Q: What does DFT (LDA) give for InGaSSe [C2/m] (remark: doubtful: it relaxed to a cell whose proportions differ from the given one's by over 8%)?
A: The volume is 22 Å^3/atom.